1. hexagonal LiBa2CuP2 (space group P-6m2), (11-20) facet, 6.4 Å thick film: WC (remark: doubtful: it includes the strain energy of another functional's geometry) surface formation energy 0.92 J/m2
2. cubic WCr4Al (space group F-43m), neutral W antisite on the Cr site (WCr), 24-atom simulation cell: HSE06 average DOS within approximately ±0.4 eV of the Fermi level 0.384 states/eV per atom
3. NiCu4, (110) film, about 8 Å thick ({210} on the underlying cubic axes), with Co for the outermost Cu: PBEsol work function Φ 4.36 eV
4. monoclinic SrIrZnO5 (space group C2/c), neutral Sr antisite on the Zn site (SrZn), 32-atom simulation cell: PBEsol+U (remark: doubtful: the cells may be in different spin or electronic states, so their differences needn't come from the stated change) average DOS within approximately ±0.4 eV of the Fermi level 0.632 states/eV per atom, spin polarization near the Fermi level -1.86 %, net spin magnetization integrated over the cell 4.688 μB, largest local magnetic moment (spin contribution) 0.975 μB
5. orthorhombic Tl3ClBr2 (space group Immm), (001) facet, 13.7 Å thick film: r²SCAN+rVV10 ionization energy 5.62 eV
6. cubic Cu3In7 (space group Im-3m), neutral Cu-site vacancy (VCu), 40-atom simulation cell: HSE06 average DOS within approximately ±0.4 eV of the Fermi level 0.324 states/eV per atom
7. tetragonal Y5SiSe4 (space group I4/m), (100) facet, 4.5 Å thick film: r2SCAN mean NN distance 2.762 Å, geometric slab thickness excluding atomic radii 4.145 Å, shortest interatomic distance d_min 2.699 Å
8. L12 PtNi3 (space group Pm-3m), Bi substituting for Ni, 1 in 24: PBEsol average DOS within approximately ±0.4 eV of the Fermi level 1.517 states/eV per atom, spin polarization near the Fermi level -46.92 %, largest local magnetic moment (spin contribution) 0.704 μB